Computed values

With r²SCAN+U, we obtain for Cs<sub>3</sub>Cr<sub>2</sub>Cl<sub>7</sub>F<sub>2</sub> [Cm] a computed least direct gap of 2.88 eV.

With HSE06, we obtain for Rb<sub>8</sub>As<sub>2</sub>Te<sub>9</sub> [P-1] a computed least direct gap of 1.16 eV.

Calculations on MnSbO4 [Cmmm] with HSE06 yield a computed least direct gap of 3.47 eV.

Calculations on Hg<sub>3</sub>TeCl<sub>4</sub> [R3] with PBE yield a computed least direct gap of 2.36 eV.

Calculations on La<sub>2</sub>SnI<sub>2</sub> [R-3m] with HSE06 yield a computed least direct gap of 0.67 eV.

Calculations on PdCl<sub>2</sub> [C2/m] with PBE yield a computed least direct gap of 1.28 eV.

With r²SCAN+D4, we obtain for IrTeCl [Pnma] a computed least direct gap of 1.23 eV.

With r2SCAN, we obtain for MgZrO<sub>3</sub> [R-3] a computed least direct gap of 5.12 eV.

Calculations on Zn<sub>2</sub>NI [Pnma] with HSE06 yield a computed least direct gap of 3.06 eV.

Calculations on Rb2Ag2SnSe4 [Ibam] with r²SCAN+rVV10 yield a computed least direct gap of 1.35 eV.

With HSE06, we obtain for Tl<sub>4</sub>ZrO<sub>4</sub> [I-4] a computed least direct gap of 2.83 eV.

With HSEsol, we obtain for Cu6W4S11 [P3m1] a computed least direct gap of 2.47 eV, a computed band gap with spin-orbit coupling of 2.19 eV, a density of 5.01 g/cm³ and an energy above competing phases of 99 meV/atom.

Calculations on Cs<sub>2</sub>NaLi<sub>2</sub>I<sub>5</sub> [C2/m] with HSE06 yield a computed least direct gap of 4.99 eV.

With HSE06, we obtain for Cs<sub>3</sub>AgPb<sub>4</sub> [Pmmn] a computed least direct gap of 1.24 eV.

With r2SCAN, we obtain for H<sub>5</sub>P<sub>3</sub>O<sub>10</sub> [P1] a computed least direct gap of 6.47 eV.

With r²SCAN+rVV10, we obtain for CsCrF<sub>5</sub> [Pnma] a computed least direct gap of 1.01 eV.